Crystal & Symmetry & System & Functional & Remark & Result \\
\hline
InGaZnO4 (amorphous) & - & O atom (bonded to 2 In, 1 Ga and 1 Zn at 1.96 to 2.37 Å), defect-free, quenched sample 5 & LAK on r2SCAN geometries & such values missed their lab check; a learned potential made the glass & quadrupole coupling C_Q of ¹⁷O 2.66 MHz \\
TaN & P-62m & Cl trapped at a vacancy of N, Cl next to 5 Ta and 4 N, including the vacancy's formation, Cl taken from Cl2 gas, removed N referred to the pure element & r2SCAN+rVV10 on rescaled r2SCAN geometries & not checked against measurements & solution energy (without zero-point energy) 6.73 eV; solution energy (with zero-point energy from r2SCAN) 6.79 eV \\
S⁺ + Ni + 2e⁻ channel in the electron ionization of gas-phase NiS & - & - & B2GP-PLYP-D3(BJ)//ωB97X-D3(BJ) & not checked against measurements & thermochemical threshold energy at 0 K 13.38 eV \\
amorphous In-Zn oxide (In:Zn = 1:1) & - & In atom (bonded to 6 O at 2.12 to 2.55 Å), defect-free, quenched sample 4 & r2SCAN with semicore states & such values missed their lab check, which had only other elements; a learned potential made the glass & quadrupole coupling C_Q of ¹¹⁵In -179 MHz \\